crystal, symmetry, theory, maximum polar-mode LO frequency ωLO [cm⁻¹]
orthorhombic La3BiO7, "Cmcm, No. 63", r2SCAN meta-GGA, 658
cubic ZnO2, "Pa-3, No. 205", r2SCAN meta-GGA, 457
Ba3ZnB5O10(PO4), Pmn21, r2SCAN meta-GGA, 1462
orthorhombic InAsO4, "Cmcm, No. 63", r2SCAN meta-GGA, 940
Cu2MoTe4, I-42m, r²SCAN and r²SCAN+rVV10, 278
tetragonal Sr5Mn5O13, "P4/m, No. 83", r²SCAN+U and PBEsol+U, 718
AuO, P21/c, r2SCAN meta-GGA, 666
orthorhombic Sr2ScGaSe5, "Cmc21, No. 36", r²SCAN and r²SCAN+rVV10, 301
triclinic Sr2MnN3, "P-1, No. 2", r²SCAN and HSE06, 852
orthorhombic Cs2Pd3USe6, "Fmmm, No. 69", PBEsol+U, 257
monoclinic AgZn(SO4)2, "C2/m, No. 12", PBEsol+U, 1189
rhombohedral BaSrTeSe, "R3m, No. 160", r²SCAN and r²SCAN+rVV10, 175
α-CaSiO3, "C2/c, No. 15", r2SCAN meta-GGA, 1171
ZnAuF5, P-1, r2SCAN meta-GGA, 644
orthorhombic Pr2SiO4Te, "Pbcm, No. 57", r2SCAN meta-GGA, 953
monoclinic YCu2O4, "C2/c, No. 15", PBEsol+U, 637
clinoenstatite (MgSiO3), "P21/c, No. 14", r2SCAN meta-GGA, 1155
orthorhombic Y2Cr3O12, "Fddd, No. 70", r2SCAN meta-GGA, 1041
rhombohedral Mg2Pt3O8, "R-3m, No. 166", r2SCAN meta-GGA, 675
tetragonal AgMn2InTe4, "I-42m, No. 121", r²SCAN+rVV10 and PBEsol+U, 207
orthorhombic Y3FeO6, "Cmc21, No. 36", r²SCAN+U and HSE06, 694
molybdomenite (PbSeO3), -, r2SCAN meta-GGA, 814
orthorhombic BaYCuTe3, "Cmcm, No. 63", r²SCAN and r²SCAN+rVV10, 200
triclinic MgCoO3, "P-1, No. 2", r²SCAN+U and HSE06, 733
hexagonal BaCo(CO3)F2, "P63, No. 173", r²SCAN+U and HSE06, 1545
triclinic PdAuF5, "P-1, No. 2", r²SCAN and HSE06, 624
Mg14ZnNiO16, P4/mmm, r²SCAN+U and HSE06, 707
rhombohedral KIrF6, "R-3, No. 148", r²SCAN and HSE06, 678
orthorhombic SrPbSiO4, "P212121, No. 19", r2SCAN meta-GGA, 971
tetragonal CsNaTe, "P4/nmm, No. 129", r²SCAN and r²SCAN+rVV10, 187
Ba2TiGe2O8, P4bm, r2SCAN meta-GGA, 935
AgRh2F12, P-1, PBEsol+U, 712